Si3Ge2Sn (Pm), Pb substituting for Si (site 5 of 6), 1 in 12
functional: r2SCAN0+SOC
calculated maximum gap around the Fermi energy: 1.167 eV
calculated energy gap between occupied and unoccupied states: 1.167 eV

LaAg$_{3}$Zn$_{2}$ (P6/mmm), neutral lanthanum-on-silver antisite defect (LaAg), 36-atom cell, from the pure elements
functional: r2SCAN+SOC
remark: doubtful: it includes the strain energy of another functional's geometry
energy of formation: 0.82 eV

Ti$_{3}$Te$_{2}$ (I4/mmm)
functional: rVV10
density of states N(E) averaged over approximately E$_{F}$ ± 0.4 eV: 0.920 states/eV per atom

NbRhP (Pnma)
functional: HSE06
density of states N(E) averaged over approximately E$_{F}$ ± 0.4 eV: 0.430 states/eV per atom

Nb$_{6}$NiCu (I4/mmm), (100) facet, 11.6 Å film
functional: HSE06
E$_{vac}$ − E$_{F}$: 4.32 eV

Rb$_{2}$CaZn$_{2}$Se$_{4}$ (C2/m)
functional: PBEsol
V/N: 27.2 Å³ per atom

Pd5AuCu4 (Amm2)
functional: SevenNet-0 (machine-learned potential)
Debye characteristic temperature from elastic data: 221.6 K

WAl5 (P6322)
functional: r²SCAN
density of states N(E) averaged over approximately E$_{F}$ ± 0.4 eV: 0.183 states/eV per atom

Hf₄NbVGe₄ (P4/m)
functional: LDA
remark: doubtful: it includes the strain energy of another functional's geometry
heat of formation: -0.69 eV/atom

Hf$_{3}$TiAl$_{8}$ (R3m), zirconium-for-titanium substitution (ZrTi), 1 in 4
functional: r²SCAN
a-axis length: 5.236 angstrom
c lattice constant: 25.65 angstrom
mean dopant-site bond length (CN = 16): 3.115 angstrom
relative change in volume per atom: 0.635 %

Zr$_{2}$ZnIn (P4/mmm)
functional: PET-MAD-S 1.6 (machine-learned potential)
frequency of the lowest Γ-point optical mode (negative values denote imaginary frequencies): 105.3 cm-1

CdZn$_{5}$S$_{5}$Se (Cm), neutral zinc vacancy (VZn) (site 1 of 5), 36-atom cell, from the pure elements
functional: optB88-vdW
remark: doubtful: it includes the strain energy of another functional's geometry
energy of formation: 3.49 eV